DFT results

According to DFT-HSE06, CuLa2CsTeSe3 in Cmcm, no. 63 has a computed min. direct gap of 2.04 eV and a computed electronic band gap E_g with SOC included of 1.86 eV. At the DFT-HSE06 level, Be4TeO7 in F-43m shows a computed min. direct gap of 3.53 eV and a computed electronic band gap E_g with SOC included of 3.53 eV.